First-principles data

- Mn3Ge (space group P6_3/mmc), under 12 GPa pressure: DFT-r2SCAN magnetization M 1.3 μB per atom [experiment: Mn3Ge (D0_22, I4/mmm) at ambient pressure: saturation moment per atom = 0.23 μB (298 K, composition Mn3.4Ge)]
- hcp Rb (space group P63/mmc): PET-OMat-S (machine-learned potential) bulk modulus 3 GPa [experiment: Rb (Im-3m): bulk modulus = 2.61 GPa (isothermal, diamond anvil cell XRD)]
- NbMoPt6 (space group P4/mmm), -0.5% (001) biaxial strain: DFT-r2SCAN magnetization M 0.4 μB per atom
- Ti2RuNiBi2 (space group I-42d): DFT-r2SCAN electron effective mass 0.93 m₀
- bromoform (CHBr3) (space group P6_3), under 8 GPa pressure: r2SCAN+D3(BJ) volume 18 Å^3/atom
- V2CoIrSi2 (space group P-4m2): HLE17 (remark: doubtful) electron effective mass 0.32 m₀
- Ba2GaO3Br (space group P4/nmm), under 3 GPa pressure: DFT-r2SCAN harmonic mean of the directional hole effective masses 1.834 m₀
- Cd5Zn2Se7 (space group R3m), (0001) in-plane biaxial strain of +1.5%, no out-of-plane cell relaxation: DFT-r2SCAN electron effective mass 0.10 m₀
- Na2PtF6 (space group P-3m1): SCAN volume 12 Å^3/atom
- WIrCoCu (space group F-43m), under 4 GPa pressure: DFT (LDA) magnetization M 0.2 μB per atom
- AuInS2 (space group P42/m), -0.5% biaxial strain in the (001) plane: DFT-HSE06 calculated direct gap E_g,dir 4.180 eV, harmonic mean of the directional hole effective masses 1.502 m₀
- CrCo3 (space group Pm-3m): MEAM (force field) modulus of rigidity (Hill average) 76.20 GPa, E_Hill 203.3 GPa, elastic constant C11 284.3 GPa, elastic constant C12 163.8 GPa, elastic constant C44 89.17 GPa, isotropic Poisson ratio (VRH) 0.334
- TaW2SnS8 (space group P3m1), +2% uniaxial strain parallel to [11-20]: r2SCAN+D3(BJ) a-axis lattice constant 3.307 Å, c-axis lattice parameter 24.49 Å, calculated density 6.531 g/cm3, avg. NN distance r_NN 2.455 Å, minimum distance from Sn to its nearest neighbors 2.503 Å, largest Sn–ligand distance in the first coordination shell 2.537 Å
- ScAuSnS3 (space group Cmcm), same cell size and shape as YAuSnS3: DFT-r2SCAN avg. NN distance r_NN 2.512 Å, Sc-site bond length averaged over the 6 nearest neighbours 2.663 Å
- Mg4CuPdGe2 (space group P-6m2), -1% uniaxial strain parallel to [1-100]: DFT-r2SCAN density of states N(E) averaged over approximately E_F ± 0.2 eV 0.321 states/eV per atom, ΔE vs. the undeformed cell 0.328 meV atom⁻¹, uniaxial tensile stress (negative in compression) -0.696 GPa
- PbBeZn2Te4 (space group P3m1): DFT-PBEsol calculated E_gap 0.3 eV